Calculations on Y6AsP4Bi (space group #12) (+0.8% uniaxial strain along [001]) with HSE06 yield a computed band gap E_g of 0.00 eV.
With rev-vdW-DF2, we obtain for ZrTi2SnS8 (space group #3) a formation enthalpy of -1.23 eV per atom.
Calculations on SrPbGeSe4 (space group #40) (+1.2% shear strain between [100] and [010]) with PBEsol yield a median energy of optical transitions of 3.779 eV, a strain energy per atom of 0.158 meV atom⁻¹ and a tangential stress of 0.157 GPa.
Calculations on LaBiCu2O4 (space group #164) with SevenNet-l3i5 (machine-learned potential) yield an isotropic shear modulus μ (Hill approximation) of 22.51 GPa, a Young's modulus (Voigt–Reuss–Hill average) of 63.08 GPa, a C11 of 138.9 GPa, a C12 of 70.73 GPa, a C13 of 87.62 GPa and a C33 of 223.7 GPa.
With r2SCAN+D3(BJ), we obtain for Pd2GeS6 (space group #12) a volume per atom of 19.3 A^3/atom.
Calculations on neptunium tetrafluoride (space group #141) with SevenNet-0 (machine-learned potential) (remark: doubtful: it relaxed to a cell whose proportions differ from the given one's by over 8%) yield an isotropic shear modulus μ (Hill approximation) of 12.40 GPa, a Young's modulus (Voigt–Reuss–Hill average) of 33.18 GPa, a C11 of 118.1 GPa, a C12 of 38.33 GPa, a C13 of 22.71 GPa and a C33 of 21.19 GPa.
Calculations on zirconium pentatelluride (space group #63) with r2SCAN+D3(BJ) yield a formation enthalpy of -0.57 eV per atom.
Calculations on LuGaCl6 (space group #5) (on the lattice of InGaCl6) with r2SCAN+D3(BJ) yield a median energy of optical transitions of 9.532 eV.